DFT results

Task: estimate the DFT (r2SCAN) result for W substituting for Hf (next to 6 Hf, 2 Y and 4 Zr) in YHf2Zr [Pmm2] (25% W).
Answer: a-axis lattice constant 3.138 Å, b 5.155 Å, unit-cell parameter c 5.839 Å, average of the 12 shortest interatomic distances from the doping site 3.188 Å and volume change per atom -4.196 %

Task: estimate the DFT-PBEsol result for the (10-10) surface of R8 germanium [No. 148] (9.3 Å film, hydrogen-capped).
Answer: electron affinity (EA) 4.10 eV